With DFT (r2SCAN), we obtain for orthorhombic LaNi10Si2 [Immm, No. 71] a plasma frequency ωp of 2.59 eV, a r.m.s. Fermi speed of 2.08 ×10⁵ m/s, a bulk resistivity × electron mean free path of 17.2 ×10⁻¹⁶ Ω m², a minimum plasma frequency of 2.28 eV, a largest intraband plasma frequency of 2.77 eV and a ρλ along the most favorable axis of 14.7 ×10⁻¹⁶ Ω m². Calculations on Y2V4Si3C3 [C2/c] with DFT (r2SCAN) yield a plasma frequency ωp of 2.41 eV, a r.m.s. Fermi speed of 2.24 ×10⁵ m/s, a bulk resistivity × electron mean free path of 20.2 ×10⁻¹⁶ Ω m², a minimum plasma frequency of 1.71 eV, a largest intraband plasma frequency of 2.73 eV and a ρλ along the most favorable axis of 16.2 ×10⁻¹⁶ Ω m². With DFT (r2SCAN), we obtain for In2Ga4Bi [P2/m] a plasma frequency ωp of 8.02 eV, a r.m.s. Fermi speed of 11.9 ×10⁵ m/s, a bulk resistivity × electron mean free path of 9.61 ×10⁻¹⁶ Ω m², a minimum plasma frequency of 5.78 eV, a largest intraband plasma frequency of 9.05 eV and a ρλ along the most favorable axis of 7.68 ×10⁻¹⁶ Ω m². With DFT (r2SCAN), we obtain for orthorhombic TiZn5 [Cmmm, No. 65] a plasma frequency ωp of 3.99 eV, a r.m.s. Fermi speed of 4.82 ×10⁵ m/s, a bulk resistivity × electron mean free path of 16.8 ×10⁻¹⁶ Ω m², a minimum plasma frequency of 3.71 eV, a largest intraband plasma frequency of 4.42 eV and a ρλ along the most favorable axis of 13.9 ×10⁻¹⁶ Ω m².